Calculated properties

MgCd3In2Bi2 (space group Fmmm) by r²SCAN -> average nearest-neighbor distance around Cd (CN = 12) 3.354 Å